First-principles data

compound & space group & system & functional & remark & computed band gap E$_{g}$ [eV] \\
\hline
Ir$_{3}$Mn & P4/mmm & (110) biaxial strain, ε = +2.25% & r²SCAN & not the ground state & 0.00 \\
Sr$_{3}$Li$_{4}$Ge$_{2}$N$_{6}$ & C2/m & - & AM05 & - & 2.25 \\